Calculations on the (110) face of TaMo (P4mm) (6.8-Å-thick slab) with PBEsol yield a density of states within about 0.2 eV of the Fermi level of 1.113 states/eV per atom. With PBEsol, we obtain for the (100) surface of Au2Cu8Si (C2/m) (12.7 Å film) a density of states within about 0.2 eV of the Fermi level of 0.279 states/eV per atom.